First-principles data

Compound & System & Theory & Remark & Result \\
\hline
WOF$_{4}$(ads) → WOF$_{3}$(ads) + F(ads) on tetragonal WSi$_{2}$(112) (Si termination, Si precoverage 14.5 nm⁻²) & periodic surface cell of 1.24 square nanometres & optB88-vdW//rev-vdW-DF2 & the same calculation in rev-vdW-DF2 missed its lab check on clean surfaces' barriers; the search may have missed a lower arrangement of the layer & energy of the activated complex relative to the reactant in the gas phase -0.49 eV \\
elementary step N$_{2}$H$_{4}$* → NH$_{2}$NH* + H* on EtCp-covered Ru(10$\bar{1}$5) (1.8 EtCp nm⁻²) & periodic surface cell of 1.69 square nanometres & rev-vdW-DF2 & this method missed its lab check on clean surfaces' barriers; any barrier to entering the layer is left out & energy of the activated complex relative to the reactant in the gas phase -0.85 eV \\
Ir(acac)3(ads) → Ir(CH$_{3}$C(O)CC(CH$_{3}$)O)(acac)2(ads) + H(ads) on CO-precovered Ir(211) (5.5 CO/nm²) & 1.82 nm² cell, acac: acetylacetonate & r2SCAN+rVV10//rev-vdW-DF2 & the same calculation in rev-vdW-DF2 missed its lab check on clean surfaces' barriers; any barrier to entering the layer is left out & energy of the activated complex relative to the reactant in the gas phase -2.41 eV \\
the reaction SiH2Cl2* → SiH2Cl* + Cl* on Si-terminated Mo3Si(110) precovered with 14.8 F per nm² & 1.35 nm² cell & RPBE//rev-vdW-DF2 & the layer has a lower arrangement that the search missed; the surface itself rearranges; counts from the reactant's rearranged layer; the top may be too high, as its layer is in a higher form than the reactant's; may include a further rebuilding of the surface & energy of the activated complex relative to the reactant in the gas phase 3.58 eV \\
surface reaction N$_{2}$H$_{4}$(ads) → 2 NH$_{2}$(ads) on Mo(110) with N(CH$_{3}$)$_{2}$ preadsorbed at a coverage of 4.5 nm⁻² & periodic surface cell of 1.12 square nanometres & r2SCAN+rVV10//rev-vdW-DF2 & the same calculation in rev-vdW-DF2 missed its lab check on clean surfaces' barriers; the barrier may be too high, as the path starts above the reactants' lowest state; the layer rearranges into a higher form than its reference, and a lower one may exist; any barrier to entering the layer is left out & energy of the activated complex relative to the reactant in the gas phase 0.13 eV \\
reaction Rh(acac)3* → Rh(acac)2* + acac* on Rh(111) predosed with 1.3 acac per nm² & 1.57 nm² cell, acac: acetylacetonate & r2SCAN+rVV10//rev-vdW-DF2 & the same calculation in rev-vdW-DF2 missed its lab check on clean surfaces' barriers; the energy of spin polarization is rev-vdW-DF2's; any barrier to entering the layer is left out; DFT didn't follow the whole path; the slab's lower magnetic state isn't used; further bonds break past the saddle & energy of the activated complex relative to the reactant in the gas phase -0.44 eV \\
elementary step Mo(C$_{6}$H$_{6}$)$_{2}$* → Mo(C$_{6}$H$_{6}$)* + C$_{6}$H$_{6}$* on the Si-terminated tetragonal MoSi$_{2}$(112) slab bearing 3.6 N(CH$_{3}$)$_{2}$ species per nm² & periodic surface cell of 1.65 square nanometres & RPBE//rev-vdW-DF2 & the barrier may be too high, as the path starts above the reactants' lowest state; only an estimate, as no saddle converged & energy of the activated complex relative to the reactant in the gas phase 4.59 eV \\
the reaction AlH(CH3)2* → Al(CH3)2* + H* on Al/Ni-terminated NiAl(110) precovered with 3.7 (Cp) per nm² & 1.64 nm² cell & RPBE//rev-vdW-DF2 & the layer rearranges into a higher form than its reference, and a lower one may exist; any barrier to entering the layer is left out & energy of the activated complex relative to the reactant in the gas phase -0.04 eV \\
the reaction Al(EtCp)(CH3)2* → Al(CH3)2* + (EtCp)* on Al/Ru-terminated RuAl(110) & - & optB88-vdW//rev-vdW-DF2 & the same calculation in rev-vdW-DF2 missed its lab check; further bonds break past the saddle & energy of the activated complex relative to the reactant in the gas phase -2.80 eV \\
reaction Al(CH3)2Cl* → Al(CH3)2* + Cl* on Al-terminated γ-TiAl(110) precovered with 8.8 CH3 per nm² & periodic surface cell of 1.37 square nanometres & r2SCAN+rVV10//rev-vdW-DF2 & the same calculation in rev-vdW-DF2 missed its lab check on clean surfaces' barriers; the layer has a lower arrangement that the search missed; the barrier may be too high, as the path starts above the reactants' lowest state; the saddle has no imaginary mode on a rigid slab; the surface itself rearranges; counts from the reactant's rearranged layer; the top may be too high, as its layer is in a higher form than the reactant's; the search may have missed a lower arrangement of the layer; may include a further rebuilding of the surface; the layer is metastable; the slab's lower magnetic state isn't used & energy of the activated complex relative to the reactant in the gas phase 0.71 eV \\
the reaction Si3H8* → SiH3SiH2* + SiH3* on Si-terminated NbSi2(10-12) precovered with 5.2 I per nm² & 1.53 nm² cell & RPBE//rev-vdW-DF2 & DFT didn't follow the whole path & energy of the activated complex relative to the reactant in the gas phase 1.87 eV \\
reaction Cu(P(CH3)3)(Cp)* → Cu(Cp)* + P(CH3)3* on Al-terminated θ-CuAl2(001) precovered with 21.9 Cu per nm² & periodic surface cell of 1.83 square nanometres & optB88-vdW//rev-vdW-DF2 & the same calculation in rev-vdW-DF2 missed its lab check on clean surfaces' barriers; the layer has a lower arrangement that the search missed; the layer is metastable & energy of the activated complex relative to the reactant in the gas phase -2.55 eV; coverage-induced shift of the transition-state energy from its clean-surface value, both relative to the gas phase -0.97 eV \\
reaction Ni(dmap)2* → Ni(CH3N(CH3)CHCH(CH3)O)(dmap)* + H* on Ni/Si-terminated NiSi(111) & dmap: 1-dimethylamino-2-propoxide & r2SCAN+rVV10//rev-vdW-DF2 & the same calculation in rev-vdW-DF2 missed its lab check; the barrier may be far too high, as the path may not begin at the reactant's lowest pose & energy of the activated complex relative to the reactant in the gas phase -2.83 eV \\
elementary step *SiH$_{2}$I$_{2}$ → *SiHI$_{2}$ + *H on the Si/Ti-terminated (131) facet of TiSi$_{2}$ (C54 structure, a < b < c) & - & r2SCAN+rVV10//rev-vdW-DF2 & the same calculation in rev-vdW-DF2 missed its lab check; it probably has a faster way to split & energy of the activated complex relative to the reactant in the gas phase -1.88 eV \\
Al(CH$_{3}$CH(CH$_{2}$)CH$_{3}$)2(C5H5)_ads → Al(CH$_{3}$CH(CH$_{2}$)CH$_{3}$)(C5H5)_ads + CH$_{3}$CH(CH$_{2}$)CH$_{3}$_ads on the Al-terminated Ni$_{2}$Al$_{3}$ (10$\bar{1}$1) surface & - & rev-vdW-DF2 & this method missed its lab check & energy of the activated complex relative to the reactant in the gas phase -1.64 eV \\
HF* → F* + H* on IrAl(110) (Al/Ir-terminated) with 11.7 F/nm² preadsorbed & periodic surface cell of 1.02 square nanometres & r2SCAN+rVV10//rev-vdW-DF2 & the same calculation in rev-vdW-DF2 missed its lab check on clean surfaces' barriers; the layer has a lower arrangement that the search missed; the surface itself rearranges; counts from the reactant's rearranged layer; the top may be too high, as its layer is in a higher form than the reactant's; may include a further rebuilding of the surface; any barrier to entering the layer is left out & energy of the activated complex relative to the reactant in the gas phase -0.27 eV \\